Q: What does r2SCAN+rVV10 give for a surface In atom (bonded to 4 O, and to O of the adsorbate; 0.9 Å below the adsorbate-free surface's top heavy atom) beside adsorbed atomic O on clean bixbyite In2O3(111) surface (adsorbed at an areal density of 0.56/nm²) (remark: a bond of the surface opens)?
A: The d_min(In–O) is 2.11 angstrom, the d_max(In–O) is 2.18 angstrom and the distance from surface In to the bonded O atom of the adsorbate is 2.06 angstrom.